PbTe2 (I4/mcm, no. 140) by DFT (r2SCAN) => formation energy per atom -0.27 eV atom⁻¹
TiRhCoTl (F-43m, no. 216) by DFT-PBEsol => magnetic moment per atom 0.25 μ_B/atom
trisilver phosphate (Ag3PO4) (P-43m, no. 215) by hybrid DFT (HSE06) => calculated E_g (direct) 2.891 eV
EuIrPb (P4/nmm, no. 129), pressurized to 4 GPa by DFT-PBEsol => N(E) within ~0.2 eV of E_F 2.121 states/eV per atom, spin polarization near the Fermi level 72.52 %, highest spin magnetic moment among all atomic sites 6.478 Bohr magnetons
TiP (Fm-3m) by DFT (r2SCAN) => N(E) within ~0.2 eV of E_F 0.641 states/eV per atom, mean Fermi velocity ⟨v_F⟩ 5.388 10⁵ m/s, isotropic shear modulus μ (Hill approximation) 87.93 GPa, aggregate Young's modulus Y (VRH) 218.9 GPa, elastic modulus C11 331.1 GPa, elastic modulus C12 48.74 GPa
Zr2Ru3Ni (R-3m) by hybrid DFT (HSE06) => formation energy per atom -0.40 eV atom⁻¹
monoclinic Cu2SiS3 (Cc), at 2.5 GPa by hybrid DFT (HSE06) => average electron effective mass 0.29 m_0
Zr2InN (P63/mmc), +0.8% biaxial strain in the (0001) plane by HISS => calculated bandgap energy 0.00 eV
B3Al5Sb7As (R3m, no. 160) by DFT (r2SCAN) => mean atomic volume 24.4 Å^3/atom
CdGa3 (Cmmm), -1% uniaxial strain along [010] by DFT (r2SCAN) => mean atomic volume 19.0 Å^3/atom
YTaN2O (Pmc21, no. 26) by DFT-PBEsol (remark: doubtful) => average electron effective mass 1.03 m_0
AuCu3 (Pmm2, no. 25) by DFT-PBEsol => spectral reflectance at 589 nm 68.40 %, extinction coefficient κ (λ = 589 nm) 3.730, extinction coefficient κ (λ = 193 nm) 1.428
VPtS3Se (Pm) by vdW-DF-cx => magnetic moment per atom 0.16 μ_B/atom
Cu2SnTe3 (Cmc21), +2% biaxial strain in the (001) plane by DFT (r2SCAN) => mean atomic volume 29.6 Å^3/atom
Mn2V2O7 (C2/c) by DFT-PBEsol (remark: doubtful) => reciprocal of the direction-averaged inverse hole effective mass 0.581 m_0
Ta3W2 (I4/mmm) by r²SCAN+SOC => mean atomic volume 17.0 Å^3/atom
Ta8Ni3Pt (I4/m, no. 87) by r²SCAN-L (remark: doubtful: it includes the strain energy of another functional's geometry) => formation energy per atom -0.27 eV atom⁻¹
Sb2Se2Te (R-3m, no. 166), +1% [11-20] uniaxial strain by DD-RSH-CAM+SOC => calculated bandgap energy 0.51 eV
IrIn2BiO8 (Cmmm, no. 65), biaxially strained by -0.8% in the (001) plane by hybrid DFT (HSE06) => calculated bandgap energy 1.38 eV
Ba3MoSe6 (C2/m) by DFT (r2SCAN) => spectral reflectance at 589 nm 23.00 %, refractive index at 589 nm 1.966, extinction coefficient κ (λ = 589 nm) 1.190, refractive index at 193 nm 1.721, extinction coefficient κ (λ = 193 nm) 1.539
Ni3ZnO7 (R-3), -1% biaxial strain in the (0001) plane by DFT-PBEsol (remark: doubtful) => reciprocal of the direction-averaged inverse hole effective mass 5.593 m_0
Sr2ZrO2Se2 (I4/mmm) by SevenNet-0 (machine-learned potential) (remark: without LO-TO splitting) => highest phonon wavenumber at q = 0 (without LO–TO splitting) 339 cm^-1
Ba2Sc2O5 (P4/mmm, no. 123) by DFT (LDA) => calculated E_g (direct) 1.419 eV
TiClI3 (P63mc, no. 186) by HSE06+D3 => calculated E_g (direct) 2.940 eV
As9Se4S2 (P-1) by DFT (r2SCAN) => mean atomic volume 23.0 Å^3/atom
CaAgO2 (P4/mmm, no. 123) by hybrid DFT (HSE06) (remark: doubtful: it includes the strain energy of another functional's geometry) => formation energy per atom -1.43 eV atom⁻¹
FeBSi (C2/m) by AM05 => N(E) within ~0.2 eV of E_F 0.376 states/eV per atom, spin polarization near the Fermi level -52.99 %, highest spin magnetic moment among all atomic sites 0.535 Bohr magnetons
Cu3Si2GeP6 (C2, no. 5) by DFT (r2SCAN) => mean atomic volume 17.9 Å^3/atom
Sb4Te2S (R-3m, no. 166) by rVV10 => elastic modulus C44 24.73 GPa, Poisson's ratio (Voigt–Reuss–Hill average) 0.275
Li3MgRh4Zn4 (Cm, no. 8) by PET-OMat-S (machine-learned potential) => formation energy per atom -0.31 eV atom⁻¹
MgBe4SSe4 (R3m, no. 160), biaxially strained by +3% in the (10-10) plane by evGW@r²SCAN => calculated bandgap energy 3.37 eV
InGa3P4 (P-4m2, no. 115) by MACE-MPA-0 (machine-learned potential) => mean atomic volume 22.3 Å^3/atom